Computed values

formula	space group	system	theory	result	experiment
Zn₄P₆N₁₂Se	I4̄3m, #217	-	DFT-HSE06	lattice constant a 8.235 angstrom	a = 8.239 Å (cubic)
Hf₂V₃Fe	R3̄m, #166	scandium substituting for hafnium, 1 in 8	DFT-r2SCAN	lattice constant a 5.180 angstrom; length of lattice vector c 11.94 angstrom; average distance from the impurity site to the 16 nearest atoms 3.019 angstrom; change in average atomic volume 0.141 %	-
ordered Mg₀.₅Zn₀.₅Te	Pna2₁, #33	-	DFT-HSE06	lattice constant a 7.704 angstrom; unit-cell edge length b 8.932 angstrom; length of lattice vector c 7.296 angstrom; density 4.563 g/cm³; mean NN distance 2.697 angstrom; minimum nearest-neighbour distance 2.664 angstrom	-
Pt3TeS5	Cm	-	r2SCAN+D3(BJ)	lattice constant a 12.15 angstrom; unit-cell edge length b 3.628 angstrom; length of lattice vector c 8.205 angstrom; density 8.123 g/cm³; mean NN distance 2.413 angstrom; ∠(a, c) of the conventional cell 99.14 degrees	-
Al6P4AsSb	Pm	S substituting for P (site 4 of 4), 1 in 16	DFT-r2SCAN	lattice constant a 6.887 angstrom; unit-cell edge length b 3.971 angstrom; length of lattice vector c 9.728 angstrom; average distance from the impurity site to the 4 nearest atoms 2.458 angstrom; change in average atomic volume -0.320 %	-
CaRh₂	Fd3̄m, #227	tantalum substituting for calcium, 1 in 8	DFT-r2SCAN	lattice constant a 7.470 angstrom; average distance from the impurity site to the 16 nearest atoms 3.055 angstrom; change in average atomic volume -1.621 %	-
Bi₂AsTe	R3̄m, #166	-	DFT-r2SCAN	lattice constant a 4.512 angstrom; length of lattice vector c 20.51 angstrom; density 8.549 g/cm³; mean NN distance 3.063 angstrom; minimum nearest-neighbour distance 3.006 angstrom	-
In₆GaN₂As₅	Cm, #8	tin substituting for indium (site 2 of 6), 1 in 18	DFT-r2SCAN	lattice constant a 7.022 angstrom; unit-cell edge length b 4.054 angstrom; length of lattice vector c 23.55 angstrom; average distance from the impurity site to the 4 nearest atoms 2.580 angstrom; change in average atomic volume 0.500 %	-
Rh₂PtAl	I4̄m2, #119	-	DFT-r2SCAN	lattice constant a 3.864 angstrom; length of lattice vector c 7.537 angstrom	-
Hg₃SeTe₂	P3m1, #156	antimony substituting for tellurium (site 3 of 4), 1 in 16	DFT-r2SCAN	lattice constant a 4.548 angstrom; length of lattice vector c 22.39 angstrom; average distance from the impurity site to the 4 nearest atoms 2.736 angstrom; change in average atomic volume -0.203 %	-
Ag₃Cu₃Sn₂	P4mm, #99	aluminum substituting for tin (next to 4 Ag and 8 Cu), 1 in 8	DFT-r2SCAN	lattice constant a 4.110 angstrom; length of lattice vector c 7.700 angstrom; average distance from the impurity site to the 12 nearest atoms 2.726 angstrom; change in average atomic volume -1.620 %	-
La₅Zn₃	P4/mmm, #123	aluminum substituting for zinc (site 1 of 2), 1 in 12	DFT-r2SCAN	lattice constant a 3.847 angstrom; length of lattice vector c 15.60 angstrom; average distance from the impurity site to the 8 nearest atoms 3.240 angstrom; change in average atomic volume 0.013 %	-
LaCu₁₀In	Pmmm, #47	palladium substituting for copper (site 3 of 5), 1 in 20	DFT-r2SCAN	lattice constant a 4.142 angstrom; unit-cell edge length b 4.966 angstrom; length of lattice vector c 8.645 angstrom; average distance from the impurity site to the 12 nearest atoms 2.696 angstrom; change in average atomic volume 1.190 %	-
CaBi2O4	C2/m	-	DFT-r2SCAN	lattice constant a 11.24 angstrom; unit-cell edge length b 3.519 angstrom; length of lattice vector c 6.652 angstrom	-
fergusonite lutetium tantalate	C2/c, #15	-	DFT-r2SCAN	lattice constant a 6.917 angstrom; unit-cell edge length b 10.83 angstrom; length of lattice vector c 5.025 angstrom; ∠(a, c) of the conventional cell 131.0 degrees	-
Mg₂ScPd	Cmcm, #63	tantalum substituting for scandium, 1 in 6	DFT-r2SCAN	lattice constant a 3.571 angstrom; unit-cell edge length b 10.30 angstrom; length of lattice vector c 8.618 angstrom; average distance from the impurity site to the 13 nearest atoms 3.111 angstrom; change in average atomic volume -1.615 %	-
ordered Hf₀.₅Ti₀.₅Pd₂Al	P6̄m2, #187	-	DFT-r2SCAN	lattice constant a 4.236 angstrom; length of lattice vector c 8.390 angstrom; density 8.990 g/cm³; mean NN distance 2.609 angstrom; minimum nearest-neighbour distance 2.526 angstrom	-
Ba₂LaFeO₆	Fm3̄m, #225	scandium substituting for lanthanum, 1 in 4	DFT-r2SCAN	lattice constant a 8.306 angstrom; average distance from the impurity site to the 6 nearest atoms 2.168 angstrom; change in average atomic volume -3.034 %	-
NiNbO₄	I4₁md, #109	-	DFT-PBEsol	lattice constant a 6.558 angstrom; length of lattice vector c 5.817 angstrom; density 5.725 g/cm³; mean NN distance 1.914 angstrom; minimum nearest-neighbour distance 1.905 angstrom	-
Cu₂Ge	P4/nmm, #129	-	DFT-r2SCAN	lattice constant a 3.697 angstrom; length of lattice vector c 5.951 angstrom; density 8.153 g/cm³; mean NN distance 2.464 angstrom; minimum nearest-neighbour distance 2.419 angstrom	-
MgNi₂In₄	R3̄m, #166	cobalt substituting for nickel, 1 in 8	DFT-r2SCAN	lattice constant a 4.312 angstrom; length of lattice vector c 27.00 angstrom; average distance from the impurity site to the 8 nearest atoms 2.644 angstrom; change in average atomic volume 0.006 %	-
PtNi₂CuAl₄	Pmmm, #47	-	DFT-PBEsol	lattice constant a 2.940 angstrom; unit-cell edge length b 5.794 angstrom; length of lattice vector c 5.949 angstrom	-
AlAsSe₃	C2/m, #12	-	r2SCAN+D3(BJ)	lattice constant a 17.16 angstrom; unit-cell edge length b 3.516 angstrom; length of lattice vector c 10.08 angstrom	-
CdSb₂	I4₁22, #98	silicon substituting for antimony, 1 in 16	DFT-r2SCAN	lattice constant a 8.649 angstrom; length of lattice vector c 5.038 angstrom; average distance from the impurity site to the 4 nearest atoms 2.599 angstrom; change in average atomic volume -2.237 %	-